First-principles data

adsorbate-free W(100), one impact of a neutral 15 eV He atom, incident along the normal, on a line that passes 0.53 Å from W at the top and 1.73 Å from W 1.5 Å below the top, slab at 0 K, at the moment of the greatest force on the projectile
functional: RPBE on r²SCAN geometries
remark: not checked against measurements; one trajectory, not a mean
potential energy (relative to the slab at rest and the projectile far away): 12.46 eV

rearranged NH2/NH-functionalized a-Si3N4 surface, one impact of a neutral 15 eV Ar atom, incident along the normal, on a line that passes 1.12 Å from N 4.2 Å below the top and 0.41 Å from Si 5.2 Å below the top, slab at 0 K, at the moment of the greatest force on the projectile
functional: PBEsol on r²SCAN geometries
remark: not checked against measurements; one trajectory, not a mean; a learned potential made the glass
potential energy (relative to the slab at rest and the projectile far away): 5.06 eV

graphite(0001), one impact of a neutral 30 eV Ar atom, incident along the normal, aimed at a point 0.1 Å from the middle of the widest gap between the top atoms, on a line that passes 1.32 Å from C at the top and 1.36 Å from C at the top, slab at 0 K, at the moment of the greatest force on the projectile
functional: r²SCAN+rVV10 on r²SCAN geometries
remark: not checked against measurements; one trajectory, not a mean
potential energy (relative to the slab at rest and the projectile far away): 16.44 eV

Si(100)-(2×1):Cl with one Cl per dimer Si atom, one impact of a neutral 25 eV Ar atom, incident along the normal, aimed at a point 0.1 Å from the middle of the widest gap between the top atoms, on a line that passes 1.90 Å from Si 1.2 Å below the top and 0.15 Å from Si 2.5 Å below the top, slab at 0 K, at the moment of the greatest force on the projectile
functional: RPBE on r²SCAN geometries
remark: not checked against measurements; one trajectory, not a mean
potential energy (relative to the slab at rest and the projectile far away): 14.35 eV